Relaxed structures from a DFT study of interstitial O near the interface of amorphous HfO2 on amorphous In2O3

They can include metastable forms and reference structures, such as a clean host or a free molecule. Learned potentials proposed many of the starting structures, and made any amorphous part.

A periodic cell (Hf40In52O159), relaxed in HSE06:
251
Lattice="11 0 0 0 11 0 0 0 26.2338" pbc="T T T"
O 10.842 9.532 0.034
Hf 5.493 5.555 0.298
O 9.487 7.198 0.313
Hf 7.697 8.143 0.259
O 5.789 9.504 0.282
O 10.985 4.57 0.356
In 9.796 0.283 0.649
O 1.02 0.885 0.552
O 3.807 6.503 0.619
In 1.73 5.723 0.749
O 7.686 0.954 0.798
O 2.704 3.679 0.952
O 2.701 9.759 1.08
In 5.734 0.388 1.44
In 0.727 2.925 1.386
In 4.236 8.399 1.367
O 3.806 1.312 1.591
O 6.466 7.203 1.701
O 8.619 9.393 1.691
O 9.873 2.006 1.903
O 5.766 4.507 1.938
In 10.649 8.44 1.957
In 7.888 2.899 2.06
O 1.362 7.31 2.136
In 2.103 0.198 2.447
In 4.222 3.166 2.579
O 6.068 2.042 2.825
O 0.973 4.723 2.811
O 8.287 4.701 3.086
O 0.242 10.211 3.158
O 1.34 1.99 3.253
O 5.764 10.267 3.25
O 4.027 8.028 3.382
In 7.463 9.079 3.358
O 3.48 5.092 3.453
In 6.542 5.858 3.475
In 10.184 5.355 3.597
O 9.93 7.456 3.707
In 10.349 1.52 3.94
In 2.307 6.856 3.872
O 8.345 2.052 4.146
O 4.595 5.365 4.324
O 2.69 10.753 4.518
In 6.572 0.913 4.569
O 3.736 2.733 4.626
In 1.721 3.688 4.579
O 7.148 7.514 4.568
O 10.548 3.493 4.807
O 8.011 10.346 4.923
In 4.29 9.319 4.978
In 0.877 9.788 5.178
O 1.542 5.639 5.513
O 2.296 8.243 5.509
In 8.393 3.638 5.581
O 6.722 5.057 5.637
O 10.69 0.538 5.731
O 9.436 5.546 5.68
In 9.003 7.528 5.66
O 5.079 0.133 5.946
In 4.982 3.885 5.906
In 3.15 1.151 6.064
O 6.665 2.44 6.129
O 1.709 2.735 6.534
O 10.432 8.901 6.486
O 4.831 8.252 6.742
In 9.036 10.513 6.671
In 10.921 4.89 6.968
In 6.105 6.518 7.09
In 2.721 6.802 7.071
O 4.305 5.401 7.257
O 7.74 7.913 7.292
O 4.233 2.492 7.421
O 9.657 3.11 7.429
O 1.915 0.005 7.502
In 0.312 1.585 7.567
In 5.961 1.356 7.743
O 7.44 10.831 7.992
O 1.656 5.074 8.145
O 10.2 6.416 8.308
In 5.922 9.31 8.274
O 10.167 0.032 8.422
In 2.926 3.574 8.575
O 7.407 5.065 8.649
In 0.335 9.164 8.601
O 1.758 7.702 8.653
O 4.674 10.98 8.878
In 8.372 7.01 9.121
O 5.997 7.417 9.153
In 8.724 3.447 9.339
O 1.517 2.129 9.409
In 2.648 0.287 9.517
O 6.592 2.315 9.532
In 0.736 6.017 9.748
O 9.575 8.791 9.738
O 10.485 4.302 9.97
In 8.657 10.747 9.982
In 6.051 4.447 10.116
O 4.063 4.14 10.174
O 1.378 9.935 10.405
O 6.634 9.861 10.411
O 9.322 1.738 10.627
In 5.625 0.72 10.73
In 0.358 2.865 11.124
O 7.953 7.199 11.207
In 5.73 7.845 11.194
O 3.658 0.972 11.266
O 7.82 4.15 11.303
O 3.61 7.363 11.303
O 1.667 4.716 11.541
O 0.48 7.129 11.47
O 5.756 5.771 11.765
In 9.689 8.212 11.845
In 2.025 8.562 11.819
In 3.663 5.337 11.953
O 8.957 10.209 12.075
O 6.747 0.994 12.396
In 8.236 2.474 12.405
In 7.722 5.729 12.743
O 1.005 1.588 12.752
In 3.128 2.048 12.935
O 10.219 3.652 12.863
In 0.245 5.48 12.99
O 4.357 3.637 13.14
O 5.805 8.7 13.123
O 0.172 9.045 13.3
In 10.452 10.963 13.332
O 9.513 6.738 13.419
In 7.205 10.194 13.361
O 3.074 9.075 13.535
O 9.254 1.534 13.999
O 7.139 3.379 14.116
O 4.002 6.059 14.179
O 1.485 4.033 14.295
O 3.658 0.967 14.596
Hf 0.114 2.653 14.597
O 6.785 5.918 14.576
O 0.804 6.505 14.743
Hf 4.469 8.088 14.697
O 8.728 9.28 14.723
Hf 5.37 4.295 14.793
In 2.222 10.42 14.833
O 0.493 0.542 15.122
Hf 10.447 8.024 15.148
O 6.89 0.351 15.17
Hf 2.418 5.511 15.533
Hf 7.926 2.212 15.616
O 9.641 3.618 15.642
O 6.137 8.374 15.767
O 1.179 8.863 15.755
O 3.572 3.855 15.933
O 3.844 9.752 16.078
Hf 4.908 0.612 16.214
O 5.887 2.603 16.259
O 9.232 6.53 16.281
O 3.317 7.215 16.308
Hf 7.14 6.824 16.419
Hf 8.09 10.083 16.533
O 9.135 0.841 16.596
O 0.877 2.443 16.601
O 5.683 5.355 16.682
O 10.037 9.376 16.943
Hf 9.373 4.734 17.285
Hf 0.084 0.763 17.407
O 1.733 5.067 17.377
Hf 2.267 8.534 17.406
O 8.009 3.238 17.469
O 6.233 10.698 17.48
O 3.643 1.166 17.629
Hf 2.553 3.128 17.645
O 7.783 8.368 17.742
O 1.513 10.416 17.905
Hf 6.216 3.998 17.993
O 0.654 7.493 18.142
O 7.625 5.618 18.236
O 4.385 3.435 18.558
O 10.593 4.449 18.777
Hf 9.924 8.609 18.848
O 8.462 10.362 18.828
O 10.078 1.538 19.045
O 1.488 1.678 18.95
Hf 6.55 9.662 19.136
O 3.177 9.053 19.213
Hf 2.912 0.154 19.392
Hf 1.189 5.825 19.37
O 5.812 7.837 19.413
O 2.117 3.896 19.629
O 3.111 6.309 19.569
O 9.012 7.199 19.913
O 4.963 10.73 19.919
Hf 0.228 2.924 20.13
O 6.116 4.466 20.079
Hf 7.118 6.394 20.232
O 10.482 9.894 20.274
Hf 8.933 0.58 20.438
Hf 4.082 3.643 20.525
Hf 3.997 7.673 20.546
O 7.201 1.784 20.61
O 0.455 7.428 20.647
O 3.641 1.686 20.805
O 7.18 10.225 21.065
O 0.272 4.907 21.17
O 1.913 10.725 21.223
O 9.584 2.455 21.343
O 8.414 5.125 21.295
O 5.452 6.653 21.541
Hf 5.631 0.757 21.556
Hf 7.426 3.484 21.835
Hf 0.826 9.079 21.767
O 3.192 4.714 21.949
Hf 9.876 6.529 21.858
O 1.082 2.457 21.983
O 7.784 7.575 22.019
O 5.367 2.842 22.136
O 2.746 8.046 22.078
O 9.308 0.102 22.384
O 9.989 8.509 22.669
O 4.244 10.917 22.734
Hf 2.476 1.067 22.804
Hf 8.025 9.547 22.905
Hf 1.311 4.442 22.999
O 6.442 4.788 23.19
O 0.627 6.446 23.197
Hf 10.216 1.761 23.283
Hf 6.47 6.805 23.407
O 6.759 0.312 23.511
O 8.198 2.755 23.503
Hf 4.411 4.417 23.608
O 6.131 8.835 23.641
O 0.813 0.578 23.816
O 2.996 2.822 23.793
O 9.203 6.262 23.927
O 1.116 9.005 23.867
O 10.748 3.626 23.975
O 4.565 6.442 24.056
Hf 2.582 7.298 24.065
O 2.512 5.221 24.437
Hf 5.005 10.306 24.553
Hf 10.441 7.852 24.734
O 8.538 8.989 24.818
O 3.136 0.46 24.856
O 3.481 8.933 24.944
O 9.326 1.082 25.018
Hf 7.423 1.781 25.113
In 9.412 4.694 25.291
O 6.87 6.575 25.447
O 4.969 3.908 25.491
Hf 1.725 10.168 25.536
O 5.487 1.131 25.593
O 1.225 7.28 25.634
In 3.552 2.261 25.854
O 7.9 3.553 26.166

A periodic cell (Hf40In52O159, charge -1, net moment 1 μB), relaxed in HSE06:
251
Lattice="11 0 0 0 11 0 0 0 26.2338" pbc="T T T"
O 10.783 9.403 0.026
Hf 5.348 5.579 0.076
Hf 7.622 8.16 0.233
O 5.773 9.538 0.239
O 3.611 6.475 0.406
O 9.386 7.157 0.386
O 0.903 0.738 0.529
In 9.658 0.136 0.648
O 7.588 0.909 0.746
O 2.422 3.449 0.719
O 10.802 4.509 0.681
In 1.716 5.507 0.834
O 2.59 9.666 1.064
In 4.171 8.35 1.151
In 0.565 2.695 1.425
O 6.188 7.23 1.445
In 5.686 0.364 1.475
O 3.741 1.261 1.574
O 8.514 9.408 1.688
O 5.457 4.642 1.822
O 9.755 1.75 1.972
In 7.862 2.877 2.005
In 10.527 8.399 1.965
O 0.719 6.733 2.426
In 2.089 0.091 2.467
In 4.107 3.199 2.528
O 5.978 2.103 2.731
O 2.616 4.817 2.857
O 8.14 4.857 2.993
In 6.347 6.058 3.149
O 3.79 7.875 3.13
O 0.408 9.888 3.147
O 1.279 1.799 3.284
In 10.059 5.664 3.318
O 5.78 10.303 3.33
O 10.883 3.796 3.457
In 7.676 9.12 3.633
O 9.328 7.702 3.763
In 2.264 6.662 3.941
O 8.166 2.224 4.04
In 10.205 1.753 4.108
In 1.762 3.643 4.44
O 6.335 7.757 4.412
O 2.822 10.702 4.548
In 6.433 1.064 4.613
O 3.741 2.701 4.592
In 4.395 9.167 4.674
O 5.906 5.014 4.819
O 7.987 10.617 4.98
In 7.816 3.982 5.177
O 0.113 5.99 5.203
In 0.973 9.784 5.167
O 2.307 8.135 5.445
O 2.794 5.326 5.528
O 9.892 3.437 5.596
O 10.662 0.503 5.693
In 4.527 4.114 6.024
O 8.152 5.829 5.971
In 9.636 7.258 6.042
In 3.169 1.164 6.089
O 6.452 2.702 6.133
O 5.143 0.254 6.171
O 1.521 2.736 6.333
In 6.348 6.816 6.375
O 4.792 8.394 6.606
O 10.659 8.997 6.587
In 8.956 10.338 6.755
In 0.071 4.68 6.888
In 3.046 6.9 7.094
O 7.967 8.317 7.06
O 4.82 5.727 7.367
O 4.026 2.62 7.526
O 1.927 0.075 7.606
In 0.281 1.546 7.551
In 5.941 1.632 7.817
O 10.019 3.162 7.923
O 10.139 6.339 8.014
In 5.777 9.611 7.991
O 7.405 0.016 8.108
O 1.76 5.126 8.109
O 10.113 0.055 8.457
O 1.837 7.795 8.537
In 0.523 9.393 8.587
O 7.628 5.266 8.832
In 2.854 3.618 8.919
O 4.707 0.148 9.024
In 8.267 7.289 9.009
O 6.186 7.936 9.102
O 1.464 2.164 9.482
In 0.666 6.291 9.475
O 6.494 2.523 9.615
In 8.964 3.829 9.568
In 2.722 0.429 9.661
O 9.76 8.734 9.655
In 8.643 10.928 10.013
In 6.134 4.643 10.066
O 4.141 4.444 10.18
O 10.682 4.672 10.426
O 1.489 9.996 10.436
O 9.381 1.95 10.695
O 6.704 10.184 10.842
In 5.612 1.027 10.89
In 5.771 8.089 11.138
In 0.379 2.808 11.228
O 7.999 7.428 11.188
O 3.68 7.474 11.264
O 3.626 1.328 11.351
O 7.87 4.307 11.43
O 0.662 7.096 11.398
O 5.834 5.997 11.683
In 9.828 8.268 11.752
O 1.971 4.312 11.891
In 2.095 8.609 11.862
In 3.797 5.47 12.016
O 9.122 10.294 11.995
O 6.801 1.253 12.527
In 8.329 2.646 12.535
In 7.716 5.986 12.713
In 0.3 5.451 12.788
O 0.95 1.502 12.856
O 10.303 3.647 12.999
In 2.998 2.431 13.077
In 7.238 10.305 13.144
O 4.594 3.725 13.157
O 5.881 8.726 13.173
O 9.607 6.789 13.341
O 0.281 9.018 13.252
In 10.434 10.899 13.475
O 3.173 9.103 13.557
O 9.28 1.524 14.079
O 4.01 6.121 14.163
O 7.272 3.434 14.298
O 1.674 3.808 14.429
O 3.651 1.066 14.613
O 6.773 5.989 14.562
O 0.851 6.37 14.643
O 8.864 9.346 14.605
Hf 0.16 2.59 14.672
Hf 4.576 8.12 14.709
Hf 5.492 4.287 14.834
In 2.289 10.448 14.825
O 6.92 0.302 15.147
Hf 10.512 7.95 15.069
O 0.521 0.475 15.236
Hf 2.483 5.486 15.519
Hf 7.975 2.131 15.691
O 9.707 3.541 15.74
O 1.242 8.783 15.708
O 6.287 8.401 15.794
O 3.684 3.875 15.986
O 3.919 9.742 16.05
Hf 4.946 0.61 16.179
O 9.255 6.461 16.246
O 5.94 2.549 16.322
O 3.398 7.182 16.342
Hf 7.197 6.781 16.443
Hf 8.092 9.978 16.451
O 9.161 0.723 16.637
O 0.907 2.393 16.688
O 5.769 5.328 16.724
O 10.027 9.209 16.884
Hf 9.413 4.686 17.321
Hf 0.118 0.707 17.437
O 1.777 5.04 17.372
Hf 2.28 8.465 17.399
O 8.065 3.176 17.55
O 6.276 10.664 17.465
O 3.659 1.114 17.623
Hf 2.607 3.093 17.628
O 7.812 8.3 17.789
O 1.531 10.341 17.9
Hf 6.268 3.94 18.022
O 0.689 7.436 18.177
O 7.679 5.572 18.272
O 4.434 3.364 18.571
O 10.639 4.398 18.803
Hf 9.91 8.554 18.823
O 8.506 10.289 18.836
O 1.512 1.59 18.999
O 10.092 1.486 19.071
Hf 6.577 9.617 19.11
O 3.201 8.971 19.221
Hf 2.937 0.084 19.375
Hf 1.234 5.766 19.385
O 5.841 7.794 19.466
O 2.146 3.825 19.615
O 3.158 6.228 19.623
O 9.083 7.116 19.928
O 4.985 10.684 19.896
Hf 0.252 2.855 20.135
O 6.157 4.411 20.098
Hf 7.159 6.346 20.236
O 10.505 9.796 20.29
Hf 8.957 0.506 20.441
Hf 4.099 3.569 20.517
O 7.224 1.71 20.599
Hf 4.016 7.615 20.598
O 0.535 7.33 20.711
O 3.644 1.615 20.811
O 7.192 10.158 21.058
O 0.299 4.824 21.193
O 1.938 10.615 21.223
O 8.445 5.07 21.316
O 9.587 2.404 21.363
Hf 5.644 0.689 21.541
O 5.473 6.572 21.574
Hf 7.469 3.411 21.817
Hf 0.858 8.979 21.808
O 3.202 4.632 21.938
Hf 9.924 6.45 21.878
O 1.065 2.372 22.001
O 7.823 7.517 22.017
O 5.395 2.768 22.12
O 2.792 7.945 22.176
O 9.313 0.036 22.39
O 10.019 8.43 22.703
O 4.253 10.829 22.701
Hf 2.47 0.964 22.775
Hf 8.032 9.483 22.895
Hf 1.326 4.346 23.011
O 6.476 4.695 23.186
O 0.636 6.339 23.243
Hf 10.202 1.698 23.307
Hf 6.531 6.713 23.399
O 6.758 0.233 23.497
O 8.214 2.688 23.505
Hf 4.444 4.295 23.557
O 6.138 8.745 23.641
O 3.025 2.711 23.727
O 0.79 0.465 23.791
O 9.211 6.174 23.961
O 1.128 8.863 23.95
O 10.794 3.539 24.086
O 4.643 6.297 24.163
Hf 2.579 7.174 24.197
O 2.552 5.103 24.408
Hf 4.996 10.238 24.528
O 3.103 0.343 24.808
Hf 10.423 7.759 24.781
O 8.525 8.932 24.813
O 9.282 0.995 25.019
O 3.508 8.823 25.026
Hf 7.372 1.719 25.09
In 9.434 4.639 25.367
O 6.925 6.508 25.414
O 5.43 1.076 25.527
O 4.945 3.795 25.452
Hf 1.642 10.146 25.54
O 1.135 7.066 25.727
In 3.519 2.152 25.797
O 7.892 3.488 26.167

A periodic cell (Hf40In52O159, charge -2), relaxed in HSE06:
251
Lattice="11 0 0 0 11 0 0 0 26.2338" pbc="T T T"
O 10.775 9.428 0.026
Hf 5.349 5.595 0.076
Hf 7.616 8.181 0.245
O 5.772 9.551 0.239
O 3.61 6.504 0.381
O 9.383 7.182 0.387
O 0.907 0.762 0.522
O 10.87 4.505 0.517
In 9.669 0.169 0.68
O 7.591 0.906 0.747
O 2.473 3.468 0.761
In 1.714 5.53 0.874
O 2.588 9.679 1.059
In 4.174 8.367 1.164
In 0.573 2.735 1.42
In 5.677 0.378 1.474
O 6.183 7.244 1.45
O 3.729 1.254 1.571
O 8.508 9.418 1.699
O 5.501 4.652 1.805
O 9.759 1.803 1.974
In 7.859 2.892 2.009
In 10.509 8.392 1.973
O 0.716 6.752 2.437
In 2.07 0.106 2.468
In 4.108 3.227 2.498
O 5.96 2.122 2.703
O 2.716 4.907 2.844
O 8.17 4.862 2.987
In 6.391 6.049 3.145
O 3.773 7.949 3.138
O 0.409 9.873 3.133
O 0.079 3.909 3.208
O 1.268 1.793 3.321
O 5.774 10.315 3.318
In 10.07 5.654 3.412
In 7.662 9.132 3.639
O 9.312 7.712 3.782
In 2.272 6.71 3.934
O 8.136 2.201 4.019
In 10.227 1.928 4.157
In 1.787 3.698 4.411
O 6.324 7.756 4.394
O 2.8 10.712 4.538
In 6.414 1.08 4.594
O 3.749 2.728 4.564
In 4.387 9.216 4.694
O 5.935 5.015 4.823
O 7.91 10.596 5.024
In 7.847 3.964 5.219
O 0.122 6.037 5.24
In 0.942 9.813 5.16
O 9.841 3.504 5.511
O 2.818 5.348 5.504
O 2.292 8.164 5.455
O 10.617 0.517 5.681
In 3.134 1.188 6.048
In 4.54 4.113 6.011
O 8.143 5.858 5.99
O 5.103 0.258 6.127
O 6.429 2.704 6.136
In 9.613 7.288 6.053
O 1.513 2.701 6.273
In 6.323 6.811 6.34
O 4.791 8.392 6.604
O 10.636 9.014 6.592
In 8.946 10.375 6.756
In 10.923 4.628 6.854
In 3.015 6.886 7.071
O 7.92 8.344 7.089
O 4.808 5.725 7.365
In 0.264 1.544 7.526
O 4.002 2.617 7.511
O 1.903 0.06 7.591
In 5.907 1.604 7.793
O 1.695 5.096 8.042
O 10.082 6.361 8.043
In 5.811 9.574 7.989
O 7.39 0.017 8.127
O 10.147 3.163 8.122
O 10.105 0.062 8.46
O 1.814 7.781 8.521
In 0.509 9.394 8.577
O 7.635 5.235 8.837
In 2.806 3.616 8.882
O 4.708 0.118 9
In 8.237 7.271 8.996
O 6.159 7.911 9.138
In 0.652 6.253 9.426
O 1.488 2.124 9.495
In 2.727 0.395 9.632
O 6.458 2.517 9.588
In 8.969 3.813 9.622
O 9.691 8.803 9.666
In 6.104 4.626 10.014
In 8.645 10.869 10.035
O 4.108 4.455 10.13
O 1.49 9.969 10.42
O 10.699 4.663 10.513
O 9.368 1.87 10.735
In 5.597 1.032 10.853
O 6.68 10.179 10.862
In 0.377 2.689 11.225
O 7.992 7.382 11.182
In 5.761 8.05 11.166
O 0.652 7.091 11.327
O 3.676 7.432 11.315
O 3.618 1.264 11.354
O 7.857 4.249 11.417
O 5.83 5.946 11.674
In 9.814 8.241 11.716
O 2.004 4.211 11.879
In 2.083 8.585 11.854
In 3.797 5.408 12.007
O 9.034 10.229 12.108
O 6.728 1.293 12.53
In 8.338 2.598 12.537
In 0.301 5.36 12.627
In 7.718 5.918 12.686
O 0.949 1.422 12.881
O 10.318 3.569 12.992
In 2.998 2.374 13.075
In 7.126 10.353 13.129
O 4.595 3.683 13.156
O 5.873 8.708 13.199
O 0.27 8.955 13.193
O 9.63 6.709 13.276
O 3.133 9.061 13.582
In 10.377 10.795 13.584
O 9.267 1.483 14.092
O 4.078 6.057 14.184
O 7.283 3.462 14.262
O 1.71 3.715 14.436
O 0.951 6.285 14.45
O 3.668 1.014 14.615
O 6.851 5.997 14.556
Hf 0.169 2.534 14.687
Hf 4.552 8.078 14.732
Hf 5.499 4.304 14.812
O 9.035 9.229 14.847
In 2.271 10.417 14.848
Hf 10.562 7.744 14.926
O 6.967 0.268 15.146
O 0.514 0.429 15.258
Hf 2.494 5.421 15.49
Hf 7.969 2.165 15.671
O 9.717 3.554 15.714
O 1.138 8.706 15.721
O 6.195 8.339 15.863
O 3.71 3.859 15.99
O 3.886 9.714 16.07
Hf 4.958 0.594 16.182
O 9.36 6.461 16.216
O 5.947 2.544 16.298
O 3.347 7.157 16.304
Hf 7.25 6.81 16.42
Hf 8.214 10.062 16.559
O 9.155 0.853 16.666
O 0.91 2.355 16.693
O 5.795 5.358 16.694
Hf 9.436 4.681 17.305
O 1.746 5.026 17.336
O 10.204 9.687 17.266
Hf 2.279 8.462 17.381
Hf 0.106 0.622 17.491
O 8.056 3.211 17.531
O 6.285 10.637 17.452
O 3.708 1.143 17.629
Hf 2.596 3.058 17.615
O 7.986 8.326 17.73
O 1.696 10.372 17.83
Hf 6.264 3.975 18.001
O 7.705 5.606 18.246
O 0.683 7.44 18.185
O 4.433 3.403 18.557
O 10.634 4.389 18.805
Hf 9.995 8.579 18.926
O 8.41 10.34 18.923
O 1.514 1.552 19.023
O 10.091 1.474 19.105
Hf 6.547 9.625 19.125
O 3.218 8.942 19.221
Hf 2.958 0.071 19.372
Hf 1.226 5.758 19.372
O 5.864 7.774 19.422
O 2.139 3.812 19.589
O 3.15 6.208 19.617
O 4.989 10.702 19.891
O 9.063 7.132 19.962
Hf 0.256 2.845 20.134
O 6.172 4.422 20.081
Hf 7.169 6.349 20.234
O 10.512 9.851 20.357
Hf 8.928 0.539 20.474
Hf 4.104 3.575 20.505
O 7.21 1.731 20.618
Hf 4.012 7.595 20.593
O 0.503 7.38 20.682
O 3.658 1.625 20.809
O 7.133 10.161 21.105
O 0.314 4.852 21.173
O 1.968 10.602 21.224
O 8.45 5.081 21.331
O 9.583 2.429 21.376
Hf 5.638 0.702 21.558
O 5.484 6.585 21.563
Hf 7.468 3.428 21.832
Hf 0.878 8.989 21.843
O 3.205 4.638 21.921
Hf 9.914 6.475 21.887
O 1.078 2.381 21.985
O 7.818 7.534 22.032
O 5.392 2.791 22.124
O 2.792 7.934 22.167
O 9.275 0.06 22.417
O 10.018 8.45 22.719
O 4.25 10.837 22.706
Hf 2.471 0.976 22.771
Hf 8.016 9.495 22.912
Hf 1.327 4.365 22.992
O 6.477 4.713 23.189
O 0.638 6.36 23.231
Hf 10.198 1.704 23.315
Hf 6.529 6.729 23.406
O 6.746 0.252 23.52
O 8.205 2.702 23.518
Hf 4.441 4.306 23.553
O 3.023 2.721 23.726
O 6.127 8.757 23.654
O 0.784 0.463 23.764
O 10.781 3.557 24.025
O 9.203 6.196 23.958
O 1.137 8.872 23.958
O 4.639 6.31 24.15
Hf 2.581 7.181 24.221
O 2.552 5.111 24.392
Hf 4.989 10.252 24.539
O 3.092 0.358 24.804
Hf 10.417 7.775 24.798
O 8.514 8.948 24.823
O 9.296 1.023 25.036
O 3.511 8.839 25.021
Hf 7.372 1.725 25.105
In 9.418 4.629 25.325
O 4.941 3.812 25.445
O 6.923 6.524 25.417
O 5.422 1.093 25.539
Hf 1.64 10.156 25.554
O 1.139 7.09 25.733
In 3.514 2.162 25.802
O 7.881 3.498 26.161

A periodic cell (Hf40In52O159, charge -2), relaxed in HSE06:
251
Lattice="11 0 0 0 11 0 0 0 26.2338" pbc="T T T"
O 10.757 9.365 0.039
O 10.655 4.387 0.249
O 7.561 0.405 0.328
Hf 5.332 5.493 0.321
Hf 7.57 8.083 0.291
O 5.598 9.385 0.278
In 9.616 0.064 0.442
O 9.35 7.173 0.375
O 0.901 0.704 0.497
O 2.34 3.489 0.743
O 3.575 6.323 0.663
In 1.447 5.491 0.837
O 2.521 9.612 1.124
In 0.436 2.705 1.217
In 4.07 8.24 1.314
In 5.766 0.191 1.42
O 6.209 7.137 1.611
O 3.807 1.205 1.654
O 8.45 9.352 1.72
O 9.589 1.7 1.776
In 7.963 3.114 2.022
O 5.689 4.473 1.982
In 10.416 8.444 2.056
O 0.82 6.986 2.428
In 2.054 0.118 2.458
O 6.362 1.867 2.517
O 0.596 4.443 2.627
O 8.335 5.023 2.731
In 4.496 2.88 2.755
O 0.942 1.74 3.152
O 3.701 7.903 3.309
O 0.168 10.1 3.296
In 6.565 5.929 3.373
O 5.815 10.268 3.384
In 10.123 5.626 3.535
In 7.577 9.051 3.636
O 3.257 4.135 3.722
In 9.973 0.981 3.762
O 9.204 7.697 3.768
O 8.414 2.419 4.079
In 2.03 6.956 4.153
In 1.417 3.406 4.259
O 6.344 7.676 4.54
O 2.812 10.808 4.485
In 6.612 1.098 4.588
O 8.313 10.701 4.716
O 4.783 2.164 4.786
In 4.455 9.135 4.828
O 10.572 4.003 5.07
O 5.887 4.946 5.06
O 0.111 6.59 5.191
In 0.999 10.012 5.37
O 2.333 8.432 5.644
O 10.731 0.821 5.725
In 4.117 4.153 5.701
O 2.45 5.593 5.681
In 8.608 3.591 5.825
O 8.319 5.625 5.814
In 9.418 7.474 6.029
In 3.47 1.045 6.101
O 2.011 2.705 6.18
O 5.302 10.806 6.229
O 7.547 1.883 6.476
In 6.328 6.445 6.496
O 10.427 9.268 6.608
In 0.279 5.1 6.714
O 4.788 8.065 6.699
In 9.001 10.944 6.733
O 7.691 8.049 7.096
In 3.03 6.991 7.233
O 4.334 2.539 7.447
O 1.984 0.1 7.521
In 0.529 1.813 7.511
O 4.513 5.388 7.487
O 10.011 3.369 7.602
In 6.104 1.512 7.9
In 5.857 9.436 7.922
O 10.119 6.507 7.997
O 1.727 5.146 8.213
O 7.513 10.799 8.238
O 10.251 0.351 8.47
O 1.731 7.874 8.595
In 0.446 9.514 8.577
In 3.215 3.825 8.658
O 7.567 5.224 8.728
O 4.788 0.105 9.028
In 8.239 7.289 9.042
O 6.13 7.861 9.207
O 1.67 2.341 9.351
In 8.975 3.779 9.431
In 0.61 6.322 9.511
In 2.785 0.508 9.603
O 6.654 2.471 9.662
O 9.686 8.907 9.664
In 8.739 10.935 10.012
In 6.192 4.614 10.139
O 4.231 4.233 10.323
O 10.604 4.687 10.322
O 1.502 10.104 10.41
O 9.475 2.008 10.649
In 5.65 0.985 10.916
O 6.694 10.136 10.977
In 0.497 2.959 11.127
O 8.051 7.394 11.182
O 3.656 7.468 11.246
In 5.742 8.117 11.204
O 3.662 1.249 11.387
O 7.922 4.356 11.394
O 0.599 7.179 11.4
O 5.842 6.011 11.727
O 1.904 4.533 11.829
In 9.806 8.326 11.772
In 2.094 8.661 11.797
In 3.797 5.473 12.018
O 9.133 10.354 12.014
O 6.857 1.294 12.529
In 8.389 2.681 12.472
In 7.734 5.987 12.74
O 0.991 1.601 12.761
In 0.297 5.536 12.839
O 10.328 3.713 12.967
In 3.048 2.368 13.082
O 4.565 3.725 13.177
O 5.883 8.717 13.239
In 7.247 10.323 13.167
In 10.548 0.023 13.334
O 0.27 9.086 13.253
O 9.6 6.84 13.374
O 3.153 9.093 13.53
O 9.315 1.565 14.037
O 4.024 6.119 14.181
O 7.276 3.476 14.254
O 1.703 3.838 14.373
O 3.657 1.042 14.605
Hf 0.166 2.655 14.641
O 6.789 6.006 14.586
O 8.79 9.299 14.641
O 0.832 6.402 14.693
Hf 4.553 8.126 14.724
Hf 5.487 4.309 14.834
In 2.281 10.43 14.813
O 6.915 0.327 15.143
Hf 10.47 8.003 15.085
O 0.546 0.53 15.159
Hf 2.475 5.493 15.521
Hf 7.97 2.164 15.636
O 9.708 3.587 15.71
O 1.216 8.817 15.707
O 6.214 8.398 15.857
O 3.671 3.878 15.99
O 3.897 9.754 16.046
Hf 4.935 0.621 16.184
O 5.93 2.573 16.285
O 9.245 6.502 16.266
O 3.36 7.193 16.343
Hf 7.173 6.803 16.463
Hf 8.084 10.016 16.459
O 9.157 0.762 16.593
O 0.901 2.418 16.655
O 5.741 5.339 16.727
O 10.03 9.283 16.898
Hf 9.389 4.712 17.302
Hf 0.104 0.721 17.392
O 1.762 5.05 17.368
Hf 2.238 8.469 17.398
O 8.044 3.196 17.505
O 6.253 10.682 17.463
O 3.651 1.127 17.616
Hf 2.595 3.105 17.63
O 7.821 8.322 17.781
O 1.513 10.359 17.883
Hf 6.25 3.952 18.017
O 0.639 7.445 18.161
O 7.652 5.579 18.278
O 4.424 3.364 18.576
O 10.617 4.404 18.77
Hf 9.877 8.566 18.824
O 8.463 10.318 18.805
O 10.081 1.471 19.028
O 1.5 1.609 18.962
Hf 6.543 9.612 19.098
O 3.169 8.988 19.19
Hf 2.908 0.088 19.368
Hf 1.199 5.777 19.377
O 5.8 7.787 19.418
O 2.134 3.841 19.606
O 3.108 6.271 19.605
O 9.004 7.162 19.941
O 4.948 10.655 19.901
Hf 0.231 2.853 20.093
O 6.115 4.418 20.106
Hf 7.094 6.361 20.264
O 10.453 9.823 20.28
Hf 8.918 0.509 20.411
Hf 4.087 3.555 20.533
O 7.174 1.709 20.589
Hf 3.972 7.649 20.58
O 0.463 7.361 20.69
O 3.63 1.6 20.806
O 7.158 10.138 21.037
O 0.273 4.839 21.145
O 1.91 10.614 21.194
O 9.564 2.384 21.3
O 8.406 5.06 21.288
Hf 5.613 0.671 21.549
O 5.413 6.619 21.562
Hf 7.4 3.421 21.801
Hf 0.789 9.01 21.807
O 1.077 2.36 21.927
O 3.192 4.634 21.93
Hf 9.856 6.461 21.861
O 7.737 7.498 22.032
O 5.362 2.747 22.135
O 2.709 7.967 22.134
O 9.246 0.022 22.36
O 9.94 8.425 22.69
O 4.206 10.816 22.719
Hf 2.456 0.97 22.773
Hf 7.986 9.454 22.892
Hf 1.292 4.345 22.951
Hf 10.21 1.667 23.211
O 6.39 4.723 23.166
O 0.552 6.33 23.223
O 6.708 0.247 23.447
Hf 6.424 6.729 23.448
O 8.189 2.767 23.491
Hf 4.366 4.324 23.622
O 6.07 8.77 23.642
O 0.762 0.413 23.7
O 2.976 2.712 23.746
O 10.739 3.521 23.884
O 9.092 6.158 23.915
O 1.036 8.839 23.937
O 4.518 6.354 24.115
Hf 2.492 7.169 24.126
O 2.476 5.112 24.377
Hf 4.904 10.211 24.56
O 3.035 0.35 24.847
Hf 10.341 7.692 24.801
O 8.45 8.879 24.816
O 9.325 1.105 24.925
Hf 7.303 1.636 25.024
O 3.394 8.819 25.004
In 9.2 4.431 25.075
O 5.346 1.056 25.534
O 4.867 3.828 25.517
O 6.782 6.467 25.472
Hf 1.63 10.066 25.547
O 1.111 7.071 25.71
In 3.46 2.168 25.881
O 7.736 3.359 26.135
